DFT results

MoCp(CO)2(NO) adsorbed on Mo(111); detailed balance with unit sticking on optB88-vdW//rev-vdW-DF2 (remark: the same calculation in rev-vdW-DF2 missed its lab check on binding energies); log₁₀ of the desorption rate coefficient in s⁻¹ at 200 °C -36.8; log₁₀ of the desorption rate coefficient in s⁻¹ at 300 °C -26.8; log₁₀ of the desorption rate coefficient in s⁻¹ at 400 °C -19.8